DFT results

NaCdI₃ in R3̄, -2% biaxial strain in the (0001) plane by vdW-DF2 → electron effective mass 0.25 m₀
Mo₃Se₂S₂Te₂ in Cm, at 3 GPa by r2SCAN+SOC (remark: doubtful) → electron effective mass 0.61 m₀